- WNb2S2Se2Te2 (No. 156): HISS calculated band gap 0.00 eV
- antifluorite Mg2Ge, under biaxial strain of +1% in the (111) plane: HSE06 calculated band gap 0.48 eV; vs experiment: unstrained Mg2Ge (antifluorite, Fm-3m): band gap 0.54 eV (298 K, indirect)
- Zr2GeC MAX phase: LDA calculated band gap 0.00 eV
- TaRuCo2 (No. 123), -1.2% [100] uniaxial strain: rSCAN calculated band gap 0.00 eV